Calculated properties

Within PBEsol ΔSCF on r2SCAN+rVV10 geometries, a C atom (in C8H12Pt; bonded to H, 2 C and Pt) of reacted Pt(MeCp)Me3 (split into C8H12Pt (on Al and Ru), CH3 (on Al and Ru) and H (on Ru)) on clean RuAl(110) (coverage = 1.00/nm2) (remark: not checked against measurements; other products may be lower) is found to have a core-level C 1s binding-energy shift (relative to C bonded to H, 2 C and Pt in gaseous Pt(MeCp)Me3, 1.41, 1.43 and 2.33 Å from its heavy neighbours, after adding the adsorbate-free surface's work function) of -1.41 eV.

A complex of substitutional F on the O site and an O-site vacancy in low quartz (SiO2) (charge +1, atom: O with 2 Si at 1.60 to 1.65 Å, 2.4 Å from the defect) was studied in r2SCAN ΔSCF (remark: such values missed their lab check), where its core-level O 1s binding-energy shift (relative to the perfect crystal) equals 1.24 eV, its initial-state part of the O 1s shift (relative to the perfect crystal) equals 1.49 eV and its final-state (screening) part of the O 1s shift (relative to the perfect crystal) equals -0.25 eV.

Within PBEsol + transition-state theory with r2SCAN vibrations, CaSi2 (R-3m) (at stoichiometry) (remark: the same calculation in r2SCAN missed its lab check on diffusion in compounds; a lower path may exist) is found to have a Arrhenius activation energy at 300 °C of the net-transport (not tracer) diffusivity of whole formula units (in the basal plane) of 2.18 eV, a log10 of the net-transport (not tracer) diffusivity of whole formula units in cm²/s at 100 °C (in the basal plane) of -29.8, a log10 of the net-transport (not tracer) diffusivity of whole formula units in cm²/s at 300 °C (in the basal plane) of -19.5 and a log10 of the net-transport (not tracer) diffusivity of whole formula units in cm²/s at 400 °C (in the basal plane) of -16.6.

Al_4 cluster adsorbed on Pt(111) (minimum-energy surface-parallel geometry) was studied in r2SCAN+rVV10 (remark: the program warned about an electronic state), where its shortest Al-Al distance within the cluster equals 2.80 Å, its shortest distance to a surface Pt atom equals 2.39 Å, its net Bader charge on the cluster equals 5.69 e, its net Hirshfeld spin moment on the cluster equals 0.0 μB and its adhesion energy against the free cluster frozen in this shape (positive if bound) equals 15.17 eV.

Within r2SCAN ΔSCF on r2SCAN+rVV10 geometries, a C atom (in C6H18HfN3; bonded to 3 H and N; one of 6 alike) of the adsorbed product of the step N-H* + HfCp(NMe2)3 → N-Hf(NMe2)3* + CpH on β-Si3N4 (0001) with surface densities of 6.0 nm⁻² for NH2 and 6.0 nm⁻² for NH (coverage = 0.67/nm2) (remark: its lab check passed, but had no case like this; the product may have lower forms) is found to have a core-level C 1s binding energy (from the vacuum level of the adsorbate-free surface, calibrated to one measured line) of 289.22 eV.

Within binary-encounter-Bethe (BEB) theory on Hartree-Fock orbitals with an ωB97M-V threshold, gaseous Ge(SiH3)4 (name: tetrakis(silyl)germane) (remark: not checked against measurements) is found to have a total electron-impact ionization cross section at 70 eV of 21.4 Å², a total electron-impact ionization cross section at 100 eV of 19.6 Å², a total electron-impact ionization cross section at 200 eV of 14.3 Å², a total electron-impact ionization cross section at 500 eV of 7.81 Å² and a total electron-impact ionization cross section at 1000 eV of 4.60 Å².

Within HSE06 on r2SCAN geometries, an In atom (bonded to 6 O; 2.99 Å from the defect) at interstitial H (charge -1; as a hydroxyl; nearest metals Ga at 2.2 Å, Zn at 2.3 Å, Ga at 2.7 Å, Ga at 2.7 Å and In at 3.0 Å) in amorphous InGaZnO4 (remark: such values missed their lab check, which had only other elements; a learned potential made the glass; metals trap two of the electrons, and in HSE06 such forms are almost never as stable as charge +1) is found to have a quadrupole coupling C_Q of ¹¹⁵In of 346 MHz.

dissociation of adsorbed CHNH into HCN* and H* on Al-terminated θ-CuAl2(001) was studied in harmonic transition-state theory on rev-vdW-DF2 (remark: this method missed its lab check on barriers; the surface itself rearranges), where its log10 of the backward rate constant in s⁻¹ (300 °C, per site at unit coverages) equals 4.1.